Computed values

cubic aluminium antimonide(110) (6.6 Å thick film) was studied in CHGNet 0.3.0+D3(BJ) (machine-learned potential), where its surface energy γ equals 0.54 J m⁻². The (110) surface of CdO (F-43m) (9.1 Å film) was studied in PBE, where its surface energy γ equals 0.70 J m⁻². Experimentally, CdO (Fm-3m) has a mean surface energy of 0.5 J/m² (rough surface enthalpy from heat of dissolution of powder, heat of solution calorimetry). Within LDA, IrCoNiSi<sub>6</sub>(11-20) (No. 156) (3.9 Å thick film) is found to have a vacuum work function of 4.83 eV. The (001) surface of Fe (elemental iron) (No. 225) (11.9 Å thick film) was studied in PBE (remark: doubtful: it includes the strain energy of another functional's geometry), where its surface energy γ equals 3.39 J m⁻². As measured, Fe (phase not stated) has a mean surface energy of 2.08 J/m² (at the melting point).